Simulation summary

Crystal	Symmetry	Case	Method	Remark	Result
peroxo species hosting self-trapped holes (charge state +2) in amorphous In-Ga-Zn-O (cation composition 2:1:1)	-	on atoms within a few Å of an O site at the top of the valence band, originally bonded to Zn at 1.92 Å, In at 2.06 Å, In at 2.13 Å	r²SCAN	a learned potential made the glass; not checked against measurements, and a related check on crystals missed; a single hole may be bound too weakly; one site in one model	effective electron–electron correlation energy U 0.06 eV
4-layer stack of WSi2N4 in AbBcBbA BcCaCcB CaAbAaC AbBcBbA stacking	-	sites lettered from the bottom, anions in capitals	r²SCAN+rVV10	not checked against measurements	mean on-site electrostatic potential of layer 2 with respect to that of layer 1 (layers labeled from the bottom) 135.3 mV; interlayer charge transfer (electrons moving from layer 1 up to layer 2) -2.68 ×10¹² cm⁻²; mean on-site electrostatic potential of layer 3 with respect to that of layer 2 (layers labeled from the bottom) 134.4 mV; interlayer charge transfer (electrons moving from layer 2 up to layer 3) -2.71 ×10¹² cm⁻²; mean on-site electrostatic potential of layer 4 with respect to that of layer 3 (layers labeled from the bottom) 127.9 mV; interlayer charge transfer (electrons moving from layer 3 up to layer 4) -2.68 ×10¹² cm⁻²
rutile SnO2	P42/mnm	vacancy on the O sublattice (VO), charge +1, spin 1/2, about C2v symmetry, nucleus: Sn with 6 O at 2.05 to 2.09 Å, 3.7 Å from the atom with the most spin, mean of 4 alike	HSE06	the isotropic part lacks core polarization	smallest-magnitude ¹¹⁹Sn A-tensor principal component -235 MHz; intermediate-magnitude principal component of the tin-119 hyperfine interaction -235 MHz; A(¹¹⁹Sn) principal value (largest in magnitude) -245 MHz
two-atom system of uncharged Cl and Hg in free space	-	lowest electronic state found, relative to the separate atoms	scalar-relativistic Hartree-Fock	not checked against measurements	E_int at R = 0.7 Å 649.1 eV; E_int at R = 0.8 Å 391.3 eV; E_int at R = 0.9 Å 240.5 eV; E_int at R = 1 Å 152.3 eV; E_int at R = 1.1 Å 99.03 eV; E_int at R = 1.2 Å 65.47 eV
amorphous InGaZnO4 (a-InGaZnO4)	-	H atom (of a hydroxyl; nearest O at 0.988 and 1.87 Å; its O has Ga at 1.90 Å (which has 4 O), In at 2.25 Å (6 O)) at interstitial H (charge -1; as a hydroxyl; nearest metals Ga at 2.4 Å, In at 2.6 Å, Ga at 2.7 Å, Zn at 2.8 Å and In at 3.3 Å)	r²SCAN	such values missed their lab check, which had only other elements; a learned potential made the glass; it may ionize in a larger cell; metals trap two of the electrons, and in HSE06 such forms are almost never as stable as charge +1	²H quadrupole coupling constant C_Q 0.230 MHz; electric field gradient asymmetry parameter 0.08
(111) surface of TiN with a full oxygen overlayer where the next nitrogen layer would lie and hydrogen on every third oxygen atom	-	surface O atom (bonded to H and 3 Ti; level with the adsorbate-free surface's top heavy atom) beside adsorbed atomic H, coverage 1.08 per nm²	PBEsol ΔSCF on r²SCAN+rVV10 geometries	its lab check passed, but had no case like this; an idealized termination; at best metastable, as a reacted form is lower	EB(O 1s) (EF = 0, calibrated to one experimental line) 532.84 eV
the aqueous cleavage of the In-O bond of InF2(H2O)-OIn(OH)2(H2O) (a cluster model of In2O3) by OH⁻	-	3 further explicit waters, etchant at 1 mol/L, hydrolysis	ωB97M-V/C-PCM//B3LYP-D4	this method missed its lab check; includes the metal's uptake of water; the metal may hold too few waters; forms with a further bridge, which can be much lower, were left out	Gibbs free energy of the reactant complex relative to the separated reactants at 25 °C -142.3 kJ mol⁻¹; Gibbs free energy of activation for In–O bond cleavage at 25 °C relative to the separated reactants -96.7 kJ mol⁻¹; Gibbs free energy change from the separated reactants to the product complex at 25 °C -97.8 kJ mol⁻¹
Ta2N	P-3m1	aluminum atoms randomly occupying tantalum lattice sites, 3.0 per 100 lattice sites, or 5% of the Ta sites, atoms at rest, averaged over directions	LDA + Kubo-Greenwood on PBEsol geometries	not checked against measurements	ρ0 26.3 μΩ cm; ratio of residual resistivity ρ0 to defect content 8.7 μΩ cm per % of sites
the reaction Mo(CH2CHCH2)Cp(CO)2* → Mo(CH2CHCH2)Cp(CO)* + CO* on Mo(321)	-	-	harmonic transition-state theory on r²SCAN+rVV10//rev-vdW-DF2	the same calculation in rev-vdW-DF2 missed its lab check on barriers; the barrier may be far too high, as the path may not begin at the reactant's lowest pose	log10 of the forward rate coefficient in s⁻¹ at 200 °C -4.6; log10 of the forward rate coefficient in s⁻¹ at 300 °C -1.3; log10 of the forward rate coefficient in s⁻¹ at 400 °C 1.0; log10 of the backward rate constant in site⁻¹ s⁻¹ at 300 °C and unit coverages -10.8; log10 of the fraction of gas-phase collisions with the surface that lead to reaction at 300 °C 0.0
Ru(0001) with 1 ML of H in fcc sites	-	C atom (in CHF3, which has no bond to the surface; bonded to H and 3 F) of reacted CF3 (turned into CHF3 (with H from the slab, with no bond to the surface)), coverage 0.99 per nm²	r²SCAN on r²SCAN+rVV10 geometries	other products may be lower	ground-state Bader charge of C 1.83 e; Bader charge on C in the core-hole state, including the charge of the hole 0.84 e; gain in QTAIM electron population of the adsorbate due to the core hole (exaggerates the charge transfer) 0.30
C	Fd-3m	Pt on C's site	r²SCAN	this charge state isn't settled	platinum Bader net charge at a total defect charge of -1 0.31 e
monoclinic HfO2 (P21/c) with uncompensated O vacancies on 3.12% of O sites	-	clamped to the polar phase's (001) plane at 0% biaxial strain, in its own lowest orientation, Hf32O62 cell	LDA	not checked against measurements	shortest edge length of the pseudo-cubic unit cell 4.974 Å; intermediate pseudocubic lattice constant 5.182 Å; maximum pseudocubic lattice parameter 5.192 Å
gas-phase reaction RhHCl2⁻ → RhCl2 + H⁻	-	-	ωB97M-V//ωB97X-D3(BJ)	not checked against measurements	fragmentation energy at 0 K 5.07 eV
an isolated pair of neutral Ba and Lu atoms	-	lowest electronic state found, positive if the Lu end is positive	scalar-relativistic r²SCAN	-	dipole moment at a separation of 0.9 Å -5.44 D; dipole moment at a separation of 1 Å -4.27 D; dipole moment at a separation of 1.1 Å -2.93 D; dipole moment at a separation of 1.2 Å -0.68 D; dipole moment at a separation of 1.3 Å -1.13 D; dipole moment at a separation of 1.4 Å -1.13 D
4H-SiC	-	Cd-for-Si substitution (CdSi), on the 2b site with 4 C neighbours at a mean 1.89 Å	DD-RSH-CAM	-	charge-state transition level (+1/0) referenced to the VBM 0.69 eV; charge-state transition level (+1/0) under the CBM 2.65 eV; charge-state transition level (0/−1) referenced to the VBM 1.12 eV; charge-state transition level (0/−1) under the CBM 2.22 eV; charge-state transition level (−1/−2) referenced to the VBM 1.58 eV; charge-state transition level (−1/−2) under the CBM 1.76 eV
Ir(Me-amd) adsorbed on Al/Ir-terminated IrAl(110)	-	Me-amd: N,N'-dimethylacetamidinate	rev-vdW-DF2	-	shortest Ir-Al distance (adsorbate Ir, surface Al) 2.36 Å; minimum Ir-Ir bond length between adsorbate and surface 2.69 Å; internal Ir-N bond length of the adsorbate 2.08 Å; maximum C-N bond length within the adsorbate 1.44 Å; adsorbate C–C bond length 1.50 Å
amorphous phase of In-Ga-Zn-O with 1:3:6 cation stoichiometry	-	O atom (bonded to 1 Ga and 3 Zn; 3.79 Å from the defect) at interstitial H (charge -1; as a hydroxyl; nearest metals Zn at 2.4 Å, Zn at 2.5 Å, Ga at 2.8 Å, Ga at 2.9 Å and Zn at 2.9 Å)	r²SCAN	such values missed their lab check; a learned potential made the glass; it may ionize in a larger cell; metals trap two of the electrons, and in HSE06 such forms are almost never as stable as charge +1	¹⁷O quadrupolar coupling constant C_Q -2.10 MHz; electric field gradient asymmetry parameter 0.58
diamond cubic Si	Fd-3m	Zn interstitial (Zn_i), net spin 0 μB at charge +2 and 1 μB at charge +1	HISS	such values missed their lab check	emission FWHM at 0 K for electron capture in charge state +2 0.05 eV; luminescence band width at 0 K for capture of a hole by the defect with charge +1 0.05 eV
gas-phase dissociative ionization e⁻ + ZnMe2(PH3) → ZnMe2⁺ + PH3 + 2 e⁻	-	-	ωB97M-V//ωB97X-D3(BJ)	not checked against measurements	thermochemical threshold at 0 K 9.08 eV
orthorhombic (Pca2_1) Hf0.5Zr0.5O2(001) ferroelectric capacitor with W(110) electrodes at zero bias	-	8 cation planes thick, ordered alloy, bcc W strained to fit the film, abrupt single-domain model, polarization counted from cubic fluorite, with 1 O added for each outermost cation at its top interface, polarized away from the top interface	PBEsol with a finer k-mesh on r²SCAN+rVV10 geometries	not checked against measurements; includes any change in the interface's reconstruction	energy relative to the stoichiometric interface (O2 reference at 0 K, uncorrected) -3.82 eV per O added
AlMe3 adsorbed on Si0.5Ge0.5(100), with OH on each dimer's Si and H on its Ge, on alternate sides of the row	-	coverage 0.82 per nm², reacted: split into AlC2H7O (with OH from the surface, unbound) and CH3 (on Si), 1 Al-C bond opened	ωB97M-V//r²SCAN+rVV10	not checked against measurements; one random arrangement of the alloy; counts from the monomer, though the vapour can be largely dimers; other products may be lower	ΔE_ads, reactive, from the gas phase (exothermic < 0) -1.63 eV
α-cristobalite SiO2(101) with 4.9 single silanols per nm²	-	etch step (*O)SiF3 + HCl(g) → *OH + SiClF3(g) (HCl breaking the last Si-O back bond), 1.63 nm² cell	transition-state theory on HSE06-D3(BJ)//r²SCAN+rVV10 with a ωB97M-V cluster correction	r2SCAN+rVV10 missed its lab check on barriers	log base 10 of the number of barrier crossings per second per open site from the gas at 25 °C and 1 Torr -13.9; log base 10 of the number of barrier crossings per second per open site from the gas at 250 °C and 1 Torr -7.1; log base 10 of the number of barrier crossings per second per open site from the gas at 600 °C and 1 Torr -3.4; log₁₀ of the surface reaction rate constant k (s⁻¹) from the adsorbed state at 25 °C -10.4; log₁₀ of the surface reaction rate constant k (s⁻¹) from the adsorbed state at 250 °C -0.9; log₁₀ of the surface reaction rate constant k (s⁻¹) from the adsorbed state at 600 °C 4.1
wurtzite GaN	P63mc	Bi on Ga's site, neutral, 1e20 defects/cm³, averaged over directions	HSE06 (partly with r²SCAN force constants) + T-matrix and Boltzmann transport	the same calculation in r2SCAN missed its lab check	phonon thermal conductivity at 200 K 99.8 W/m-K; phonon thermal conductivity at 400 K 65.5 W/m-K; phonon thermal conductivity at 600 K 50.2 W/m-K
V_O near the a-Al2O3/a-InGa3Zn2O8 interface	-	6.5 Å into the amorphous InGa3Zn2O8 from interface 2, at a site bonded to 1 Ga + 2 In + 1 Zn	r²SCAN	one site in one model; shallow levels aren't counted; a nearby site is lower; a lower state of another sort isn't counted; a lower structure may be missing	charge state stable throughout the band gap of amorphous InGa3Zn2O8 2 e